Relaxed structures from a DFT study of these cases:
- C on O's site with added H near the interface of amorphous HfO2 on amorphous In3GaZn2O8
- C on O's site near the interface of amorphous HfO2 on amorphous In3GaZn2O8

They can include metastable forms and reference structures, such as a clean host or a free molecule. Learned potentials proposed many of the starting structures, and made any amorphous part.

A periodic cell (CGa10HHf40In30O159Zn20, charge +2, net moment 1 μB), relaxed in r2SCAN:
261
Lattice="11 0 0 0 11 0 0 0 26.6804" pbc="T T T"
O 4.363 5.735 0.343
In 1.728 9.247 0.261
O 5.08 0.003 0.506
Ga 0.851 4.082 0.742
O 3.472 8.253 0.733
In 9.636 1.834 0.934
O 10.522 5.393 0.911
Zn 5.061 1.87 1.063
O 0.41 7.784 1.135
O 7.006 5.306 1.427
Zn 6.913 7.392 1.433
O 7.426 9.643 1.486
O 8.862 7.336 1.604
In 9.624 9.384 1.781
O 0.6 2.612 1.916
In 4.859 9.498 1.94
O 0.708 10.21 1.905
In 1.889 0.948 1.964
O 1.951 5.049 1.985
In 3.66 6.506 2.116
Zn 7.225 0.425 2.224
In 8.888 5.252 2.32
O 9.252 0.403 2.447
O 3.574 2.157 2.409
Zn 5.904 4.117 2.417
Ga 0.736 6.448 2.406
O 6.421 2.275 2.473
O 9.159 3.192 2.741
O 5.388 7.611 2.773
O 3.132 10.409 2.932
Zn 3.022 3.794 3.276
O 2.115 7.321 3.321
O 4.6 5.01 3.473
O 5.771 10.716 3.505
O 10.518 5.888 3.664
In 1.548 9.239 3.691
Zn 4.236 0.866 3.814
Zn 7.75 2.44 3.893
O 10.276 9.073 3.888
In 0.008 3.386 3.954
O 7.898 5.6 4.229
O 0.702 1.276 4.263
In 9.966 0.117 4.468
In 5.779 6.546 4.643
In 9.249 7.357 4.635
O 8.001 0.651 4.83
O 1.864 3.924 4.792
O 7.292 8.049 4.9
In 6.61 9.897 5.231
O 3.52 1.338 5.495
O 7.04 3.082 5.617
O 9.8 3.654 5.62
O 3.857 6.906 5.689
Ga 8.091 4.631 5.833
O 1.861 9.325 5.762
In 1.548 1.109 6.209
In 2.63 5.26 6.177
O 6.326 5.485 6.356
O 4.765 9.693 6.36
O 10.65 0.014 6.499
O 9.911 7.87 6.545
Ga 3.356 8.465 6.516
In 7.625 1.372 6.772
Zn 5.493 3.572 6.829
Ga 4.283 0.408 6.897
Zn 0.297 9.151 6.936
O 7.469 10.323 7.115
O 5.614 1.548 7.435
O 3.815 4.2 7.481
O 8.815 5.238 7.477
O 1.046 5.508 7.47
In 10.627 3.964 7.591
O 2.758 0.315 7.909
O 0.826 2.213 7.934
O 9.088 2.211 7.924
Ga 9.138 6.997 7.917
Zn 6.343 6.031 8.162
O 2.848 8.083 8.262
In 10.332 0.55 8.555
O 6.324 4.055 8.749
O 7.526 7.518 8.741
O 0.511 9.754 8.844
In 6.957 9.611 8.945
Zn 1.518 6.701 8.95
Zn 2.173 1.905 9.303
O 10.416 6.984 9.268
Zn 5.436 1.3 9.427
In 8.063 3.157 9.453
In 4.3 4.436 9.521
In 2.647 9.788 9.505
O 9.045 9.926 9.592
O 4.994 10.369 9.573
O 9.983 4.2 9.801
O 7.287 1.217 9.886
O 3.992 2.417 9.904
O 5.298 6.415 9.851
O 2.657 5.612 10.243
Ga 10.534 8.759 10.206
O 10.14 1.272 10.542
O 2.204 0.438 10.717
O 1.296 7.978 10.711
Ga 9.875 5.908 10.763
In 6.981 7.18 10.991
O 6.758 9.248 11.148
In 8.462 0.162 11.213
O 1.64 2.954 11.169
O 7.984 5.325 11.193
In 3.761 7.137 11.157
O 9.123 7.598 11.332
H 6.504 3.928 11.42
C 7.594 4.052 11.45
O 3.568 9.132 11.514
In 10.607 3.058 11.562
Ga 5.154 10.139 11.576
Zn 0.685 0.419 11.879
In 3.509 1.895 11.935
O 10.732 9.694 12.014
O 4.079 4.046 12.134
In 2.055 4.752 12.147
O 10.848 5.189 12.178
O 5.39 0.899 12.271
O 5.452 6.743 12.552
In 1.35 8.35 12.761
O 10.675 1.593 13.123
O 2.609 6.58 13.145
In 9.168 8.717 13.157
O 8.146 10.696 13.161
Zn 8.143 3.779 13.291
Ga 5.027 5.073 13.303
O 2.491 0.933 13.518
O 5.191 9.816 13.631
O 10.749 7.465 13.848
O 6.402 4.048 13.935
O 1.207 3.891 13.974
Zn 5.883 8.03 14.037
O 7.735 7.657 14.105
Hf 6.281 0.423 14.292
Zn 3.354 10.352 14.321
Hf 0.008 5.566 14.433
O 9.28 4.471 14.517
O 2.243 8.748 14.623
Zn 9.697 0.647 14.686
Hf 1.118 1.984 14.731
O 4.312 5.306 15.005
O 5.162 1.935 15.168
O 0.408 10.866 15.296
O 7.978 0.542 15.45
Hf 3.136 7.011 15.36
O 10.405 2.33 15.722
Zn 8.273 6.716 15.655
O 4.894 7.966 15.697
O 1.499 5.902 15.843
Hf 5.757 3.929 15.904
O 5.737 10.701 16.142
O 2.407 2.343 16.23
O 10.005 5.955 16.255
O 3.038 10.711 16.252
O 6.874 5.511 16.439
O 7.455 2.878 16.469
Hf 9.298 3.833 16.538
Hf 1.305 9.73 16.687
Hf 4.272 1.153 16.881
O 7.642 7.974 17.077
O 2.455 7.859 17.249
Hf 5.806 8.938 17.236
Hf 7.787 0.992 17.389
O 4.499 3.46 17.4
O 10.77 8.3 17.388
O 0.172 4.128 17.604
Hf 0.661 6.44 17.691
O 9.471 10.736 17.682
Hf 2.077 3.34 17.923
O 8.653 4.717 18.245
O 5.916 1.3 18.295
O 9.259 2.151 18.257
Hf 7.079 6.049 18.404
Hf 9.031 8.851 18.37
O 5.295 7.41 18.466
O 4.47 9.943 18.518
O 7.208 10.071 18.526
O 1.269 10.694 18.459
O 3.348 1.842 18.682
O 2.194 5.219 18.732
O 0.915 2.174 19.147
Hf 10.498 0.604 19.245
O 5.98 4.801 19.339
Hf 3.605 8.184 19.416
Hf 5.215 2.998 19.474
Hf 10.093 3.724 19.483
O 10.695 5.895 19.522
O 8.353 7.233 19.525
O 1.494 7.743 19.737
O 10.017 9.524 20.011
Hf 2.494 0.688 20.127
Hf 5.896 10.725 20.06
O 6.83 2.426 20.493
O 4.516 1.065 20.741
O 9.829 1.978 20.718
O 8.718 4.527 20.747
Hf 1.544 5.806 20.666
O 3.629 6.608 20.686
O 2.709 9.726 20.753
O 5.071 9.059 20.907
O 0.631 0.204 21.018
O 4.276 3.706 21.149
O 0.5 4.021 21.069
Hf 9.302 6.372 21.175
Hf 0.698 9.091 21.214
O 7.327 10.667 21.4
O 2.298 1.94 21.741
O 0.116 7.003 21.892
Hf 7.498 3.474 21.989
Hf 0.315 2.155 22.111
O 8.027 7.628 22.111
Hf 4.41 5.507 22.241
O 6.424 5.199 22.387
O 2.271 5.649 22.557
Hf 3.905 9.137 22.616
Hf 4.153 2.162 22.672
Hf 8.204 9.542 22.688
O 1.965 8.576 22.838
O 10.22 9.409 22.805
O 4.195 0.037 23.118
O 8.876 5.389 23.099
O 6.197 2.364 23.251
O 8.908 2.622 23.279
O 4.817 7.375 23.284
O 4.044 4.06 23.636
O 0.608 0.679 23.731
O 0.452 3.261 23.83
Hf 7.268 6.591 23.815
Hf 1.362 6.874 23.849
O 7.276 8.652 24.286
O 8.623 10.931 24.266
O 3.225 1.841 24.568
Hf 9.736 4.209 24.55
Hf 7.525 1.711 24.688
Hf 10.513 10.253 24.701
O 6.14 0.189 24.917
O 10.939 5.912 24.915
O 3.751 9.197 24.865
O 5.762 5.791 25.002
O 2.812 6.306 25.073
O 0.588 8.504 25.248
Hf 4.135 0.119 25.262
Hf 1.188 1.896 25.276
O 8.067 3.504 25.51
O 8.406 6.264 25.512
Hf 3.877 4.312 25.609
Hf 4.497 7.378 25.602
Hf 7.282 9.892 26.085
O 10.857 0.568 26.21
O 10.618 3.126 26.203
O 9.293 9.149 26.223
O 5.319 3.141 26.34
O 2.191 3.501 26.296
Zn 6.782 4.693 26.302
Hf 10.037 7.111 26.36
O 2.395 0.306 26.511
O 6.037 8.295 26.579
O 7.924 0.958 26.653

A periodic cell (CGa10HHf40In30O159Zn20, charge +3), relaxed in r2SCAN:
261
Lattice="11 0 0 0 11 0 0 0 26.6804" pbc="T T T"
O 4.363 5.745 0.339
In 1.739 9.248 0.257
O 5.108 10.979 0.515
Ga 0.847 4.074 0.738
O 3.484 8.26 0.749
In 9.638 1.812 0.94
O 10.52 5.382 0.892
Zn 5.114 1.843 1.084
O 0.422 7.775 1.136
O 7.014 5.282 1.437
Zn 6.928 7.374 1.424
O 7.432 9.647 1.502
O 8.873 7.327 1.614
In 9.646 9.371 1.784
O 0.626 2.598 1.911
O 0.74 10.198 1.91
In 1.922 0.937 2.004
O 1.968 5.052 1.954
In 4.891 9.501 1.981
In 3.675 6.508 2.121
Zn 7.249 0.379 2.35
In 8.905 5.225 2.312
O 3.625 2.121 2.442
Ga 0.754 6.438 2.403
O 9.276 0.382 2.459
O 6.453 2.246 2.51
Zn 5.933 4.092 2.459
O 9.186 3.168 2.737
O 5.41 7.598 2.762
O 3.172 10.403 2.975
Zn 3.051 3.785 3.219
O 2.128 7.297 3.348
O 4.616 5.013 3.479
O 10.536 5.861 3.648
O 5.808 10.671 3.598
In 1.578 9.225 3.69
Zn 4.285 0.854 3.881
Zn 7.794 2.438 3.922
In 0.05 3.349 3.944
O 10.317 9.061 3.892
O 0.796 1.222 4.249
O 7.927 5.581 4.228
In 10.017 0.115 4.46
In 5.813 6.567 4.628
In 9.271 7.341 4.598
O 1.901 3.92 4.731
O 8.055 0.649 4.869
O 7.331 8.061 4.88
In 6.684 9.894 5.35
O 3.664 1.28 5.618
O 7.056 3.072 5.636
O 9.807 3.586 5.594
O 3.899 6.958 5.688
Ga 8.108 4.615 5.834
O 1.909 9.417 5.774
In 2.68 5.276 6.077
In 1.675 0.916 6.188
O 6.36 5.5 6.33
O 9.945 7.787 6.516
Ga 3.393 8.505 6.546
O 4.867 9.668 6.519
O 10.683 10.989 6.48
In 7.736 1.407 6.813
Zn 5.511 3.557 6.847
Zn 0.282 9.107 6.9
Ga 4.446 0.408 7.067
O 7.584 10.348 7.219
O 1.045 5.48 7.311
O 3.809 4.205 7.429
In 10.752 3.854 7.509
O 8.847 5.128 7.522
O 5.759 1.572 7.574
O 0.981 2.127 7.864
Ga 9.2 6.908 7.903
O 2.883 0.191 7.997
O 9.13 2.26 8.034
Zn 6.228 6.115 8.092
O 2.777 8.052 8.237
In 10.391 0.591 8.516
O 6.264 4.097 8.726
O 7.588 7.463 8.691
Zn 1.474 6.628 8.813
O 0.44 9.725 8.804
In 7.202 9.542 9.081
Zn 2.359 1.8 9.238
O 10.499 7.012 9.232
In 8.176 3.711 9.38
In 4.223 4.46 9.48
In 2.486 9.702 9.547
Zn 5.913 1.681 9.596
O 10.267 4.253 9.69
O 5.217 6.392 9.778
O 9.073 10.153 9.795
O 4.143 2.429 9.913
O 5.644 10.772 9.877
O 2.544 5.65 10.202
Ga 10.494 8.813 10.244
O 10.638 1.226 10.478
O 7.636 1.988 10.451
O 2.441 0.44 10.737
Ga 9.896 5.952 10.744
O 1.276 8.19 10.815
O 8.168 5.201 10.922
In 6.985 6.835 10.943
In 3.707 7.11 11.124
O 1.778 2.993 11.201
O 6.803 8.834 11.195
O 3.754 9.099 11.199
O 9.267 7.682 11.284
In 8.84 0.587 11.407
In 10.742 3.123 11.372
Ga 5.356 9.923 11.479
Zn 0.891 0.398 11.872
In 3.569 2.013 11.916
O 4.058 4.183 12.071
H 7.086 3.17 12.16
In 2.028 4.819 12.175
O 10.889 5.249 12.161
O 10.675 9.871 12.172
O 5.409 6.762 12.543
O 5.681 1.82 12.767
In 1.113 8.328 12.866
O 10.226 1.843 12.964
In 8.942 8.824 13.012
O 7.829 10.702 12.969
C 6.689 2.785 13.097
O 2.589 6.649 13.129
Ga 4.985 5.138 13.289
O 2.32 1.004 13.402
O 5.101 10.162 13.378
O 6.237 3.887 13.869
O 10.506 7.468 13.869
Zn 5.769 8.217 13.887
Zn 8.672 2.551 13.953
O 1.109 3.895 13.976
O 7.595 7.841 14.143
Hf 6.403 0.579 14.29
Zn 3.238 10.441 14.25
Hf 10.814 5.543 14.373
O 9.144 4.405 14.483
O 2.208 8.778 14.588
Hf 0.974 2.019 14.684
O 4.308 5.338 15.004
O 5.063 1.979 15.31
Hf 3.078 7.028 15.303
O 0.607 10.87 15.332
O 8.074 0.538 15.46
O 10.205 2.296 15.646
Zn 8.172 6.774 15.569
O 4.825 8.099 15.571
Zn 9.875 0.273 15.703
O 1.384 5.967 15.737
Hf 5.621 3.915 15.949
O 2.238 2.294 16.188
O 9.872 5.974 16.247
O 3.123 10.641 16.211
O 5.838 10.786 16.173
O 6.88 5.462 16.394
O 7.349 2.849 16.463
Hf 9.159 3.913 16.545
Hf 1.419 9.659 16.772
Hf 4.237 1.112 16.93
O 7.585 7.985 17.072
O 2.448 7.843 17.205
Hf 5.759 8.966 17.169
Hf 7.668 0.999 17.417
O 4.342 3.512 17.419
O 10.757 8.306 17.39
O 0.087 4.114 17.528
Hf 0.574 6.394 17.622
O 9.468 10.731 17.614
Hf 2.026 3.325 17.885
O 5.849 1.324 18.343
O 9.172 2.117 18.273
O 8.583 4.715 18.271
Hf 7.027 6.079 18.359
O 5.258 7.426 18.399
Hf 9 8.826 18.37
O 4.453 9.959 18.494
O 7.203 10.097 18.536
O 1.277 10.681 18.478
O 3.285 1.842 18.688
O 2.107 5.218 18.665
O 0.843 2.176 19.105
Hf 10.461 0.607 19.271
O 5.914 4.821 19.259
Hf 5.159 3.031 19.506
Hf 10.059 3.713 19.472
O 10.658 5.896 19.488
O 8.321 7.232 19.504
Hf 3.621 8.179 19.457
O 1.51 7.766 19.751
O 9.987 9.549 19.984
Hf 5.862 10.72 20.074
Hf 2.469 0.697 20.16
O 6.785 2.487 20.505
Hf 1.518 5.809 20.633
O 3.628 6.56 20.647
O 9.802 1.973 20.716
O 8.707 4.516 20.748
O 4.488 1.066 20.753
O 2.699 9.746 20.778
O 5.04 9.037 20.896
O 0.599 0.211 21.019
O 0.474 4.02 21.042
O 4.234 3.719 21.163
Hf 9.277 6.364 21.17
Hf 0.682 9.089 21.218
O 7.285 10.668 21.411
O 2.267 1.949 21.759
O 0.093 7.004 21.857
Hf 7.483 3.495 22.015
Hf 0.279 2.167 22.134
O 8.014 7.628 22.103
Hf 4.381 5.521 22.267
O 6.401 5.213 22.379
O 2.244 5.659 22.531
Hf 3.878 9.151 22.642
Hf 4.139 2.167 22.692
Hf 8.188 9.541 22.691
O 1.942 8.58 22.84
O 10.208 9.402 22.795
O 4.194 0.044 23.13
O 8.856 5.379 23.093
O 6.187 2.369 23.259
O 8.922 2.619 23.273
O 4.787 7.388 23.278
O 4.027 4.064 23.647
O 0.592 0.683 23.733
O 0.452 3.27 23.837
Hf 7.265 6.595 23.825
Hf 1.355 6.868 23.852
O 7.271 8.653 24.285
O 8.625 10.927 24.256
O 3.222 1.837 24.577
Hf 9.729 4.21 24.56
Hf 7.532 1.702 24.686
Hf 10.507 10.244 24.703
O 6.141 0.191 24.92
O 10.93 5.912 24.906
O 3.735 9.204 24.876
O 5.755 5.796 24.997
O 2.809 6.308 25.063
O 0.585 8.498 25.249
Hf 4.14 0.124 25.282
Hf 1.187 1.884 25.287
O 8.047 3.511 25.489
O 8.407 6.264 25.511
Hf 3.872 4.311 25.623
Hf 4.495 7.384 25.619
Hf 7.278 9.903 26.108
O 10.867 0.543 26.215
O 10.606 3.106 26.203
O 9.289 9.146 26.229
O 2.181 3.5 26.287
Zn 6.764 4.685 26.309
O 5.303 3.139 26.37
Hf 10.04 7.109 26.363
O 2.41 0.316 26.529
O 7.94 0.959 26.635
O 6.053 8.282 26.577

A periodic cell (CGa10HHf40In30O159Zn20, charge +3), relaxed in r2SCAN:
261
Lattice="11 0 0 0 11 0 0 0 26.6804" pbc="T T T"
O 4.348 5.744 0.334
In 1.716 9.248 0.256
O 5.066 0.003 0.513
Ga 0.835 4.073 0.736
O 3.466 8.263 0.733
In 9.627 1.821 0.93
O 10.503 5.38 0.888
Zn 5.048 1.866 1.085
O 0.406 7.773 1.126
O 6.997 5.301 1.419
Zn 6.906 7.388 1.419
O 7.412 9.648 1.48
O 8.855 7.335 1.594
In 9.622 9.376 1.773
O 0.596 2.603 1.909
O 0.71 10.2 1.903
In 1.886 0.943 2.003
O 1.946 5.057 1.953
In 4.851 9.515 1.964
In 3.647 6.516 2.108
Zn 7.22 0.416 2.263
In 8.883 5.243 2.309
O 9.25 0.389 2.434
Zn 5.896 4.124 2.432
Ga 0.731 6.441 2.402
O 3.58 2.141 2.453
O 6.435 2.283 2.45
O 9.167 3.188 2.732
O 5.379 7.618 2.749
O 3.132 10.408 2.972
Zn 3.019 3.806 3.252
O 2.103 7.31 3.336
O 4.589 5.032 3.468
O 5.773 10.72 3.537
O 10.509 5.881 3.648
In 1.54 9.23 3.695
Zn 4.232 0.862 3.883
Zn 7.743 2.473 3.883
O 10.281 9.077 3.887
In 0.009 3.369 3.957
O 0.744 1.246 4.25
O 7.903 5.616 4.219
In 9.968 0.132 4.447
In 5.767 6.6 4.62
In 9.233 7.364 4.6
O 1.85 3.965 4.748
O 8.017 0.706 4.82
O 7.292 8.097 4.854
In 6.637 9.94 5.274
O 3.596 1.278 5.609
O 7.002 3.126 5.591
O 9.77 3.62 5.614
O 3.844 6.978 5.687
Ga 8.068 4.652 5.828
O 1.859 9.418 5.78
In 2.601 5.32 6.119
In 1.614 0.922 6.187
O 6.328 5.548 6.315
O 9.919 7.795 6.52
O 4.831 9.684 6.483
O 10.628 10.998 6.476
Ga 3.356 8.524 6.552
In 7.68 1.465 6.761
Zn 5.45 3.605 6.812
Zn 0.24 9.127 6.919
Ga 4.389 0.408 7.066
O 7.546 10.399 7.115
O 3.764 4.257 7.433
O 1.013 5.507 7.422
O 5.693 1.62 7.49
In 10.678 3.894 7.547
O 8.795 5.157 7.53
O 0.876 2.139 7.87
Ga 9.167 6.93 7.91
O 2.804 0.208 7.972
O 9.026 2.279 8.056
Zn 6.182 6.151 8.082
O 2.765 8.087 8.258
In 10.319 0.611 8.506
O 6.199 4.165 8.682
O 7.543 7.517 8.654
O 0.388 9.753 8.832
Zn 1.473 6.665 8.931
In 7.027 9.557 8.911
Zn 2.277 1.835 9.194
O 10.434 7.022 9.269
In 8.074 3.736 9.403
Zn 5.726 1.615 9.502
In 4.222 4.486 9.49
In 2.463 9.732 9.562
O 8.96 10.111 9.649
O 5.367 10.665 9.572
O 10.184 4.244 9.73
O 4.019 2.441 9.837
O 5.227 6.498 9.774
Ga 10.458 8.807 10.241
O 2.618 5.672 10.29
O 7.339 2.072 10.441
O 10.31 1.28 10.504
O 2.204 0.47 10.701
O 8.074 5.31 10.845
Ga 9.843 5.943 10.771
O 1.292 8.115 10.751
In 7.021 7.061 10.895
In 8.446 0.517 11.119
In 3.779 7.198 11.146
O 1.776 3.021 11.22
O 6.749 9.096 11.173
O 9.188 7.705 11.319
In 10.748 3.119 11.4
O 3.68 9.21 11.359
Ga 5.26 10.182 11.445
Zn 0.674 0.441 11.849
In 3.535 1.894 11.861
O 4.185 4.051 12.107
O 10.713 9.767 12.09
In 2.147 4.784 12.232
O 10.848 5.21 12.187
O 5.361 0.893 12.273
O 5.518 6.737 12.508
H 8.219 4.12 12.556
In 1.234 8.347 12.815
O 10.664 1.729 13.038
O 8.01 10.89 13.008
O 2.647 6.651 13.127
In 9.041 8.884 13.063
Ga 5.269 5.03 13.168
O 2.458 0.971 13.489
C 8.071 3.771 13.578
O 5.164 9.863 13.687
O 10.634 7.471 13.848
Zn 8.892 1.956 13.948
O 6.705 4.052 13.899
O 1.165 3.936 14.009
Zn 5.84 8.066 13.956
Hf 6.281 0.448 14.199
O 7.707 7.89 14.182
Zn 3.316 10.379 14.268
O 8.917 4.576 14.433
Hf 10.869 5.573 14.365
Hf 1.086 1.995 14.637
O 2.256 8.734 14.622
O 4.42 5.254 14.845
O 5.135 1.97 15.099
Hf 3.145 6.956 15.261
O 8.086 0.579 15.371
O 0.641 10.867 15.361
O 10.238 2.336 15.585
Zn 8.194 6.741 15.583
O 1.425 5.959 15.738
O 4.879 7.941 15.665
Zn 9.921 0.285 15.793
Hf 5.701 3.916 15.866
O 2.344 2.3 16.193
O 9.906 5.885 16.192
O 5.894 10.813 16.208
O 3.177 10.644 16.254
O 6.893 5.453 16.428
O 7.355 2.824 16.485
Hf 9.152 3.865 16.554
Hf 1.488 9.626 16.757
Hf 4.274 1.187 16.854
O 7.6 7.958 17.075
O 2.482 7.797 17.22
Hf 5.767 8.946 17.195
Hf 7.639 0.955 17.375
O 4.481 3.449 17.353
O 10.771 8.262 17.377
O 0.1 4.076 17.531
Hf 0.636 6.385 17.639
O 9.439 10.694 17.598
Hf 2.007 3.292 17.886
O 9.194 2.085 18.224
O 5.847 1.293 18.33
O 8.602 4.678 18.264
Hf 7.021 6.058 18.387
O 5.306 7.405 18.446
Hf 9.015 8.781 18.361
O 4.465 9.898 18.522
O 7.207 10.062 18.543
O 1.274 10.646 18.464
O 3.309 1.839 18.659
O 2.145 5.178 18.662
O 0.853 2.13 19.096
Hf 10.457 0.57 19.262
O 5.927 4.804 19.308
Hf 5.179 3.003 19.493
Hf 10.063 3.681 19.466
O 10.677 5.86 19.476
O 8.343 7.197 19.503
Hf 3.629 8.147 19.46
O 1.51 7.724 19.731
O 9.991 9.527 19.97
Hf 2.478 0.672 20.124
Hf 5.863 10.689 20.073
O 6.797 2.449 20.491
Hf 1.527 5.775 20.637
O 3.626 6.525 20.647
O 4.488 1.042 20.734
O 9.806 1.939 20.697
O 8.714 4.486 20.741
O 2.7 9.717 20.76
O 5.047 9.012 20.918
O 0.607 0.182 21.001
O 0.485 3.986 21.028
O 4.245 3.689 21.157
Hf 9.287 6.334 21.173
Hf 0.688 9.065 21.205
O 7.295 10.651 21.403
O 2.269 1.92 21.731
O 0.1 6.978 21.849
Hf 7.475 3.473 22.005
Hf 0.286 2.132 22.121
O 8.021 7.603 22.092
Hf 4.384 5.495 22.265
O 6.402 5.194 22.378
O 2.24 5.635 22.534
Hf 3.875 9.137 22.642
Hf 4.131 2.146 22.68
Hf 8.19 9.518 22.678
O 1.938 8.561 22.827
O 10.21 9.386 22.779
O 4.191 0.032 23.12
O 8.856 5.361 23.081
O 6.179 2.349 23.246
O 8.909 2.6 23.261
O 4.774 7.368 23.277
O 4.021 4.042 23.642
O 0.592 0.665 23.719
O 0.442 3.249 23.819
Hf 7.259 6.577 23.818
Hf 1.348 6.854 23.848
O 8.615 10.909 24.244
O 7.265 8.634 24.268
Hf 9.723 4.192 24.548
O 3.205 1.821 24.563
Hf 7.522 1.686 24.676
Hf 10.502 10.232 24.69
O 6.13 0.175 24.917
O 10.923 5.896 24.898
O 3.725 9.195 24.865
O 5.746 5.785 24.991
O 2.798 6.294 25.059
O 0.578 8.486 25.238
Hf 4.125 0.116 25.278
Hf 1.177 1.874 25.28
O 8.036 3.497 25.475
O 8.401 6.25 25.497
Hf 3.854 4.31 25.616
Hf 4.485 7.376 25.609
Hf 7.278 9.885 26.085
O 10.847 0.539 26.197
O 10.598 3.104 26.192
O 9.282 9.136 26.211
O 2.168 3.489 26.285
Zn 6.755 4.67 26.301
O 5.285 3.139 26.356
Hf 10.03 7.1 26.354
O 2.386 0.311 26.52
O 7.93 0.949 26.626
O 6.037 8.284 26.557
